Calculated properties

the aqueous cleavage of the Si-C bond of Si(CH3)(OH)2-CH3 (a cluster model of a low-k organosilicate) by F⁻, 3 further explicit waters, etchant at 1 mol/L, associative path / PBE0-D3(BJ)/SMD//B3LYP-D4 (remark: this method missed its lab check) / Gibbs energy of the reactant complex relative to the separated reactants (25 °C): 20.2 kJ/mol / Gibbs energy of the first transition state relative to the separated reactants (Si-F forms, 25 °C): 84.8 kJ/mol / Gibbs energy of the intermediate relative to the separated reactants (adduct, 25 °C): 67.8 kJ/mol / Gibbs energy of the second transition state relative to the separated reactants (Si-C breaks and H transfer, 25 °C): 165.9 kJ/mol / Gibbs energy of the product complex relative to the separated reactants (25 °C): -56.4 kJ/mol
freestanding ZrO2 membrane with (101) faces and 6 cation layers, derived from the tetragonal P42/nmc polymorph, indexed on a 3.6 × 3.6 × 5.2 Å cell, bare, doped with 1 Ta for Zr and 1 N for O per 45 Å² cell, dopants in the middle layers / one-shot HSE06 on r2SCAN+rVV10 orbitals and geometries (remark: not checked against measurements) / solution energy (taking up monoclinic TaON and giving off monoclinic ZrO2): 0.675 eV per Ta
indium zinc oxide (amorphous, 1 In per 5 Zn), O atom (neighbours Zn at 1.95 Å (which has 4 O), Zn at 1.96 Å (4 O), Zn at 2.06 Å (4 O), Zn at 2.10 Å (4 O)), quenched structure 2, no defects, broadening of 1 eV, energy axis shifted so the ZnO peak matches experiment / r2SCAN with a full core hole (remark: not checked against measurements; a learned potential made the glass) / peak cross-section of the O K-edge absorption (1st of 4 peaks): 1.17 Mb / peak cross-section of the O K-edge absorption (2nd of 4 peaks): 1.03 Mb / peak cross-section of the O K-edge absorption (3rd of 4 peaks): 0.43 Mb / peak cross-section of the O K-edge absorption (4th of 4 peaks): 0.42 Mb
gallium zinc oxide (amorphous, 1 Ga per 2 Zn), O atom (bonded to 3 Zn; 3.08 Å from the defect) at an O vacancy (charge +2; the missing O was bonded to 1 Ga and 3 Zn; nearest metals Zn at 2.5 Å, Zn at 2.7 Å, Zn at 2.8 Å, Zn at 2.9 Å and Ga at 3.0 Å) / r2SCAN (remark: not checked against measurements; a learned potential made the glass; includes a lasting rearrangement of the glass; without the cell's charged background, about 0.2 eV higher per unit of positive charge; with the core hole its sign may differ) / initial-state O 1s binding-energy shift (relative to its element's mean in the defect-free film): -0.96 eV / initial-state O 1s binding-energy shift (relative to the same atom without the defect): -0.23 eV
gallium zinc oxide (amorphous, 5 Ga per 1 Zn), O atom (bonded to 3 Ga; 3.05 Å from the defect) at interstitial H (charge +1; as a hydroxyl; nearest metals Ga at 2.3 Å, Ga at 2.3 Å, Ga at 2.5 Å, Ga at 3.3 Å and Ga at 3.3 Å) / LAK on r2SCAN geometries (remark: such values missed their lab check; a learned potential made the glass) / quadrupole coupling C_Q of ¹⁷O: 4.40 MHz
α-quartz GeO2, pair made of yttrium substituting for germanium and an oxygen-site vacancy, charge 0, spin 1/2, about C1 symmetry, nucleus: O with 2 Ge at 1.76 to 1.78 Å, 2.57 Å from the atom with the most spin / HSE06 (remark: this charge is never the stable one) / principal ¹⁷O hyperfine value (smallest in size): -92.1 MHz / principal ¹⁷O hyperfine value (middle in size): -92.4 MHz / principal ¹⁷O hyperfine value (largest in size): -123 MHz / core-polarization part of the isotropic ¹⁷O hyperfine coupling: 6.68 MHz
reaction Ir(CH2CHCHCH2)(Cp)* → Ir(CH2CHCCH2)(Cp)* + H* on Ir(111) precovered with 7.4 O per nm², periodic surface cell of 1.61 square nanometres / optB88-vdW//rev-vdW-DF2 (remark: the same calculation in rev-vdW-DF2 missed its lab check on clean surfaces' barriers; any barrier to entering the layer is left out) / energy of the transition state relative to the gas-phase reactant: -0.68 eV
cubic GaP, pair made of silicon substituting for gallium and silicon substituting for gallium, global-minimum configuration found for each charge state / HSE06 (remark: not checked against measurements) / transition level above the valence band top at a hydrostatic volume change of -1.5% (+1/0): 2.016 eV / transition level above the valence band top at a hydrostatic volume change of +1.5% (+1/0): 2.009 eV / transition level above the valence band top at -2% biaxial strain in the (001) plane in the most favourable orientation (+1/0): 1.939 eV / transition level above the valence band top at -1% strain under uniaxial stress along [110] in the most favourable orientation (+1/0): 1.955 eV / transition level above the valence band top at +1% strain under uniaxial stress along [110] in the most favourable orientation (+1/0): 2.044 eV